Simulation summary

cubic OsAl [Pm-3m, No. 221], vacancy-assisted rhodium migration, substitutional on the Os site, paired with V_Os; optB86b-vdW on r2SCAN geometries (remark: not checked against measurements); binding energy of the solute–vacancy pair (positive values mean binding): 0.11 eV
bare Ag(111) following hydrogen adsorption, 13.9 × 10¹⁴ cm⁻² H added, reaction H(g) → H(surface), 0.86 nm² slab cell; RPBE//r2SCAN+rVV10 (remark: r2SCAN+rVV10 missed its lab check); mean reaction energy between zero coverage and this coverage: -1.85 eV
α-Al2O3 [R-3c], Pd on Al's site, charge -2, spin 1/2, about C1 symmetry, nucleus: O with 3 Al at 1.77 to 1.88 Å and 1 Pd at 2.43 Å, 2.43 Å from the atom with the most spin; PBEsol on HSE06 geometries; isotropic ¹⁷O HFCC: -3.80 MHz; ¹⁷O anisotropic HFCC A_aniso (A∥ = A_iso + 2A_aniso): -2.38 MHz; CQ(¹⁷O): 2.93 MHz; Voronoi spin population of the atom: 0.011 electrons
Ru substituting for Si at the Σ11 (113)[1-10] symmetric tilt grain boundary in fluorite NiSi2, one solute atom per 0.72 nm²; DFT (PBEsol) (remark: not checked against measurements; the cut leaves faces that lie above the crystal's plain ones); Rice-Wang change in work of separation per solute atom, solute left in its as-cleaved position (negative if embrittling): 1.88 eV
zircon-type hafnium silicate, F_O-Ti_Hf, charge -1, spin 1, about Cs symmetry, nucleus: Hf with 8 O at 2.10 to 2.31 Å, 3.55 Å from the atom with the most spin; HSE06 hybrid DFT; Voronoi spin population of the atom: 0.004 electrons; d-projected spin magnetization within the atom's PAW sphere: 0.004 electrons
surface reaction HCOOH* → HCO* + OH* on Ir(111) precovered with 1.9 (EtCp)/nm², slab cell with a surface area of 1.61 nm²; harmonic transition-state theory on rev-vdW-DF2 (remark: this method missed its lab check on clean surfaces' barriers); log10 of the forward rate constant in s⁻¹ at 200 °C: 7.3; log10 of the forward rate constant in s⁻¹ at 300 °C: 7.8; log10 of the forward rate constant in s⁻¹ at 400 °C: 8.1; common logarithm of the rate constant of the back reaction in s⁻¹ per site, at 300 °C and unit coverages: 9.1
C at the Ir(111)/β-Si₃N₄(0001) coincidence interface, interfacial solute density of one atom per 1.60 nm², 25:3 surface cells in coincidence at 30°, Si₃N₄ side strained by 3.2% and 3.2%; DFT (PBEsol) (remark: not checked against measurements; an idealized interface, with no sites tried inside the Si3N4; may include a gain of the host's own); impurity segregation energy at the preferred site with respect to an interstitial position in bulk Ir (negative = exothermic): -2.93 eV
the reaction Ru(C2H5)Cp(CO)2* → Ru(C2H4)Cp(CO)2* + H* on Ru(10-11); harmonic transition-state theory on RPBE//rev-vdW-DF2 (remark: the barrier may be far too high, as the path may not begin at the reactant's lowest pose); log10 of the forward rate constant in s⁻¹ at 200 °C: 4.6; log10 of the forward rate constant in s⁻¹ at 300 °C: 6.1; log10 of the forward rate constant in s⁻¹ at 400 °C: 7.1
hexagonal silicon [P6₃/mmc, No. 194], Si-site V substitution at the I3 (T2) fault lying in the (0001) plane, q = +1; r2SCAN meta-GGA (remark: the charge may not stay on the guest; the cell has no gap, so the charge may not stay on the guest); μ(V) at the nearest site to the fault plane: 1.23 Bohr magnetons; μ(V) far from the fault: 1.32 Bohr magnetons
(10-10) LaCl₃ surface, reaction La* + 3 Cl* + 2 HNMe2(g) → La vacancy + LaCl(NMe2)2(g) + 2 HCl(g) at a top La atom (originally bonded to 8 Cl), 1.96 nm² slab cell; rev-vdW-DF2//r2SCAN+rVV10 (remark: r2SCAN+rVV10 missed its lab check on which materials etch); overall energy of reaction per atom etched: 7.07 eV
the aqueous cleavage of the Ge-N bond of GeF3-NHGe(OH)3 (a cluster model of the oxidised surface of a nitride of Ge) by acid hydrolysis with H3O⁺, 3 further explicit waters, etchant at 1 mol/L, associative path; PBE0-D3(BJ)/SMD//B3LYP-D4 (remark: this method missed its lab check; probably too high, as the hydronium must stay beside the bond); ΔG_IM4 relative to the sum of the isolated reactants (adduct, T = 25 °C): -34.6 kJ mol⁻¹; ΔG of TS5 (Ge–N cleavage) vs. separated reactants at 25 °C: 14.0 kJ mol⁻¹; relative Gibbs energy of the post-reaction complex (25 °C, separated reactants as zero): -41.5 kJ mol⁻¹
Zn4SeS3 [P-43m], interstitial Pd, an ordered alloy; HSE06 hybrid DFT (remark: a lower state may be missing; a charge may not be stable; this method missed its lab check); most positive thermodynamically stable charge state: 2 e